rVV10 run on rhombohedral Sn2Te3 (R-3m), +3% biaxial strain in the (0001) plane finished: strain normal to the (0001) plane = -4.848 %
r2SCAN+rVV10 run on trigonal SnSiTe3 (P-31m), +1.5% biaxial strain in the (0001) plane finished: strain normal to the (0001) plane = -1.420 %